compound  space group  case  method  remark  result
CaBSi  P-6m2  (11-20) surface, 10.6 Å film  LDA  -  surface formation energy 1.75 J m-2
TiVGe  Pnma  -  PBEsol  -  average volume per atom 14.6 Å³/atom
CuB2C8N8  -  neutral C vacancy (site 1 of 3) in a sheet, 19-atom cell, from the pure elements  LDA  doubtful: it includes the strain energy of another functional's geometry  formation energy 2.22 eV
Be2ZnSe3  Cc  (010) surface, 16.9 Å film  LDA  -  IP 5.99 eV
Sc5Pd2As  Fmmm  point defect Sc_i^{×}, supercell size: 32 atoms  rMS-RPBEl  -  density of electronic states g(E) within roughly 0.4 eV on either side of the Fermi level 0.881 states/eV per atom
Ba2Ag6In(10-11) surface  P-3m1  8.2 Å thin film  HSE06  -  density of electronic states g(E) within roughly 0.2 eV on either side of the Fermi level 0.431 states/eV per atom
Sc2TaRh9  P4/mmm  point defect Vac_Sc^{×}, supercell size: 48 atoms  r2SCAN+SOC  -  density of electronic states g(E) within roughly 0.4 eV on either side of the Fermi level 0.859 states/eV per atom
TiVN(11-20) surface  P3m1  8.7 Å thin film  optB88-vdW  -  density of electronic states g(E) within roughly 0.2 eV on either side of the Fermi level 0.647 states/eV per atom; spin polarization ratio near the Fermi energy 9.57 %; highest spin moment of any atom 0.865 Bohr magnetons
Sc4PdIn3(110) surface  P4/mmm  9.3 Å thin film  HSE06  -  work function φ 3.76 eV
CuAl2Se3I  Cm  (010) surface, 5.8 Å film  rev-vdW-DF2  -  conduction band minimum below the vacuum level 4.70 eV
Rb4HfTe4(110) surface  I-42m  15.7 Å thin film  N12  doubtful: it includes the strain energy of another functional's geometry  surface formation energy 0.15 J m-2
In5N2PAs2(100) surface  Imm2  5.9 Å thin film  r2SCAN  -  IP 5.05 eV